Computed values

PBE+D3(BJ) gives Se (space group C2/m) a shortest distance from Se to another atom of 2.652 Å.